Formula; System; Method; Remark; Result
dissociation step *CCHCCCHCHCC → *CCCHCHCC + *CHC on the (100) facet of Rh; -; RPBE//rev-vdW-DF2; not checked against measurements; ΔE_rxn (species adsorbed separately) -0.27 eV
normal-density amorphous SiO2 generated by bond switching; reaction Si-O + HBr → Si-Br + H-O of one molecule with one Si-O bond, lowest identified by screening such bonds; r²SCAN on r²SCAN+rVV10 geometries; "the same calculation in r2SCAN+rVV10 missed its lab check on reaction energies; the glass is a bond-switching model"; net reaction energy E_rxn (reference: molecule in vacuum and empty glass matrix, negative values favorable) 0.17 eV